Task: estimate the DFT-HSE06 result for Cr on Si's site in β-Si3N4 (P63/m) (in its lowest form at each charge) (remark: the supercell may bias an open shell's anisotropy; not checked against measurements).
Answer: slope of the formation energy with tensile biaxial strain in the (001) plane (charge -2, Fermi level at the valence band top) -253 meV/%, slope of the formation energy with tensile strain under uniaxial stress along [100] (charge -2, Fermi level at the valence band top, minimum over orientations) -105 meV/% and slope of the formation energy with tensile strain under uniaxial stress along [100] (charge -2, Fermi level at the valence band top, maximum over orientations) -11 meV/%

Q: What does optB88-vdW//rev-vdW-DF2 give for the cleavage of one Al–Cl bond in adsorbed Al(CH3CH(CH2)CH3)Cl2 to give adsorbed Al(CH3CH(CH2)CH3)Cl and Cl on Al-terminated RuAl(100) (remark: the same calculation in rev-vdW-DF2 missed its lab check)?
A: The activation barrier from the adsorbed reactant is 0.48 eV and the energy of the transition state relative to the gas-phase reactant is -1.97 eV.

Q: What does PBE0-D3(BJ)//ωB97X-D3(BJ) give for gaseous SiH2(SMe) (name: dihydrido(methanethiolato)silicon) (remark: not checked against measurements)?
A: The vertical ionization energy is 7.87 eV, the adiabatic ionization energy is 7.04 eV, the vertical electron affinity is 0.83 eV, the adiabatic electron affinity is 1.56 eV and the anion vertical detachment energy is 2.26 eV.

Q: What does DD-PBE0 on HSE06 geometries give for a B-vacancy complex in diamond cubic silicon (charge 0, spin 1/2, about Cs symmetry, nucleus: Si with 3 Si at 2.34 Å, with the most spin)?
A: The net spin on the atom (in its Voronoi cell) is 0.482 electrons.

Q: What does ωB97M-V/SMD//B3LYP-D4 give for the second transition state in the aqueous oxidation of the Si-Si bond of SiH2(OH)-SiH(SiH3)2 (a cluster model of silicon) by peracetic acid (3 further explicit waters, etchant at 1 mol/L, multistep oxidation; at this point: H transfer)?
A: The Si-Si Wiberg bond order (bond to the leaving group) is 0.91, the intrinsic atomic orbital charge on the central Si is 0.93 e and the intrinsic atomic orbital charge on the leaving Si is -0.05 e.

Task: estimate the RPBE result for the Mo solute–vacancy exchange jump into a neighboring Rh site of rhodium (Rh) (Fm-3m, #225) (2.69 Å jump with fractional vector 0, 0.5, 0.5) (remark: not checked against measurements).
Answer: energy barrier 2.00 eV

Task: estimate the LAK on r²SCAN geometries result for a Zn atom (bonded to 4 O; 2.99 Å from the defect) at interstitial H (charge -1; as a hydroxyl; nearest metals Ga at 2.4 Å, Zn at 2.5 Å, Zn at 2.5 Å, Zn at 2.6 Å and Zn at 3.0 Å) in a-Ga-Zn-O (cation ratio Ga:Zn = 1:2) (remark: such values missed their lab check; a learned potential made the glass; it may ionize in a larger cell; metals trap two of the electrons, and in HSE06 such forms are almost never as stable as charge +1).
Answer: quadrupole coupling C_Q of ⁶⁷Zn -17.4 MHz

Task: estimate the DFT-PBEsol result for wurtzite AlN alloyed with Be and Sn at 16.7% and 16.7% of the cation sites, respectively (stress-free, one quasi-random Al32Be8Sn8N48 cell, single domain) (remark: not checked against measurements).
Answer: piezoelectric constant e33 1.48 C/m², piezoelectric constant e31 -0.61 C/m², piezoelectric constant e15 -0.33 C/m² and piezoelectric constant e31,f of a clamped film -1.07 C/m²

Q: What does r²SCAN+rVV10 give for monoclinic (P21/c) ZrO2 with Ba on 3.12% of the cation sites and compensating vacancies on 1.56% of the O sites (clamped to the polar phase's (001) plane at 0% biaxial strain, in its own lowest orientation, one quasi-random Zr31BaO63 cell)?
A: The volume per cation site is 35.02 Å³ and the mean in-plane stress (positive if tensile) is -0.8 GPa.

Task: estimate the DFT-r2SCAN result for O-site Cl in amorphous Ga-Zn mixed oxide ([Ga]:[Zn] = 2:1) (at an O site originally bonded to Ga at 1.84 Å, Ga at 1.88 Å, Zn at 1.96 Å, Fermi level at the conduction band minimum, against ½Cl2 and ½O2) (remark: a learned potential made the glass; not checked against measurements; one site in one model; includes a lasting rearrangement of the glass).
Answer: formation energy (charge -1) 2.99 eV

Q: What does DFT-HSE06 give for Fe substituting for Sn in rutile tin dioxide (P4_2/mnm, #136) (charge +1, spin 3/2, about D2h symmetry, nucleus: O with 1 Fe at 1.93 Å and 2 Sn at 2.12 Å, 1.93 Å from the atom with the most spin, mean of 2 alike) (remark: the ground state is unsure)?
A: The isotropic ¹⁷O hyperfine coupling a is -5.63 MHz, the axial ¹⁷O hyperfine coupling b (A∥ = a + 2b) is 6.00 MHz, the net spin on the atom (in its Voronoi cell) is -0.043 electrons, the net s spin on the atom (in its PAW sphere) is 0.001 electrons and the net p spin on the atom (in its PAW sphere) is -0.045 electrons.

Q: What does DFT-r2SCAN give for a Zn atom (bonded to 4 O; 3.96 Å from the defect) at interstitial H (charge -1; as H on metal; nearest metals Zn at 1.7 Å, Zn at 1.8 Å, Zn at 2.5 Å, Zn at 2.6 Å and Zn at 3.0 Å) in a-In-Zn-O (cation ratio In:Zn = 1:3) (remark: such values missed their lab check; a learned potential made the glass; usually not the lowest form at this charge; includes a lasting rearrangement of the glass)?
A: The quadrupole coupling C_Q of ⁶⁷Zn is -15.9 MHz and the field-gradient asymmetry η is 0.41.

Task: estimate the DFT-r2SCAN result for t-phase ZrO2 (P42/nmc) with 6.25% Dy (cation-site basis) and 1.56% compensating O vacancies (O-site basis) (stress-free, one quasi-random Zr30Dy2O63 cell) (remark: not checked against measurements).
Answer: mean optical permittivity 5.02

Q: What does r²SCAN on r²SCAN+rVV10 geometries give for a surface Si atom (bonded to 4 Co and 2 Si, and to O of the adsorbate; 3.1 Å below the adsorbate-free surface's top heavy atom) beside reacted O3 (split into 2 × O (on Si) and O (on Co and Si)) on clean Si-Co-Si trilayer-terminated CoSi2(111) (coverage 0.91 per nm²) (remark: other products may be lower)?
A: The Bader charge of Si (ground state) is 1.11 e and the Bader charge of Si (with the core hole, counting its charge) is 0.19 e.

Task: estimate the DD-r²SCAN result for Si on Ga's site next to interstitial H in wurtzite GaN (P63mc) (in its lowest form at each charge) (remark: the pair may not be bound; not checked against measurements).
Answer: lowest principal value of the elastic dipole (positive if it expands the crystal) (charge +2, Fermi level at the valence band top) 1.0 eV, middle principal value of the elastic dipole (positive if it expands the crystal) (charge +2, Fermi level at the valence band top) 3.6 eV and highest principal value of the elastic dipole (positive if it expands the crystal) (charge +2, Fermi level at the valence band top) 5.6 eV

Q: What does RPBE give for H at the Σ7 (321)[-111] symmetric tilt grain boundary in bcc Mo (one solute atom per 0.93 nm²) (remark: only its sign in r2SCAN was checked against measurements)?
A: The Rice-Wang change in the work of separation per solute atom (negative if embrittling) (solute at its most stable site on either fracture surface) is -0.66 eV.

Task: estimate the DFT-r2SCAN result for an In atom (bonded to 5 O; 3.14 Å from the defect) at interstitial H (charge -1; as H on metal; nearest metals In at 1.8 Å, In at 2.0 Å, Ga at 2.8 Å, In at 3.1 Å and Zn at 3.2 Å) in amorphous In-Ga-Zn oxide (In:Ga:Zn = 2:2:1) (remark: such values missed their lab check, which had only other elements; a learned potential made the glass; usually not the lowest form at this charge).
Answer: quadrupole coupling C_Q of ¹¹⁵In 319 MHz and field-gradient asymmetry η 0.55

Task: estimate the ωB97M-V/C-PCM//B3LYP-D4 result for the aqueous reaction Si(OH)3(N(CH3)2) + H2O → CH3(NHCH3) + Si(OH)4 (undissociated molecules at 1 mol/L in pure water, no explicit solvent) (remark: checked against only a few measurements).
Answer: Gibbs energy of reaction at 25 °C -57.0 kJ/mol

Q: What does PBEsol ΔSCF on r²SCAN+rVV10 geometries give for a surface Ru atom (bonded to 9 Ru, and to O of the adsorbate; level with the adsorbate-free surface's top heavy atom) beside reacted MeCHO (split into C2H3O (on Ru) and H (on Ru)) on clean Ru(0001) (coverage 0.99 per nm²) (remark: other products may be lower)?
A: The core-level Ru 3d5/2 binding energy (from the Fermi level, calibrated to one measured line) is 279.87 eV and the core-level Ru 3d5/2 binding-energy shift (relative to the substrate's own line) is -0.12 eV.

Q: What does rev-vdW-DF2//r²SCAN+rVV10 give for HNEtMe adsorbed on bare α-Al2O3(0001) (coverage 0.73 per nm², intact)?
A: The adsorption energy (negative if bound) is -2.08 eV.

Q: What does PBE0-D3(BJ)//ωB97X-D3(BJ) give for dissociative electron attachment to gas-phase In(SiCl3)Cl2 yielding Cl⁻ and In(SiCl3)Cl (remark: not checked against measurements)?
A: The thermochemical threshold energy at 0 K is 0.21 eV.

Q: What does RPBE give for platinum (Pt) (Fm-3m, #225) (in shear on (001) along [100], other stresses relaxed) (remark: the same calculation in r2SCAN missed its lab check; sensitive to the electronic smearing)?
A: The ideal shear strength (first peak of the true stress) is 1.68 GPa.

Q: What does PBE0-D4//rev-vdW-DF2 give for solid C8H18Ge2 (SMILES [CH3][Ge]([CH3])([CH3])[C]#[C][Ge]([CH3])([CH3])[CH3]) (molecular crystal, space group P21/c, 2 formula units per primitive cell, hypothetical packing copied from the Si analogue) (remark: the same calculation in rev-vdW-DF2 missed its lab check on differences between like compounds)?
A: The static sublimation energy (no vibrations) is 80.8 kJ/mol, the sublimation enthalpy at 298 K is 74.3 kJ/mol and the D4 dispersion part of the static sublimation energy is 85.1 kJ/mol.

Task: estimate the PBEsol ΔSCF on HSE06 geometries result for an O atom (bonded to 1 Al at 1.81 Å and 3 Ga at 2.02 to 2.12 Å; 1.3 Å into the β-Ga2O3 from the interface) in a stack of a-Al2O3/(-201) β-Ga2O3 heterostructure (remark: atoms' shifts narrowly missed their lab check; one small model of the interface; the glass has partly ordered).
Answer: core-level O 1s binding-energy shift (relative to the mean line inside the β-Ga2O3) 0.13 eV, initial-state part of the O 1s shift (relative to the mean line inside the β-Ga2O3) -0.08 eV and final-state (screening) part of the O 1s shift (relative to the mean line inside the β-Ga2O3) 0.21 eV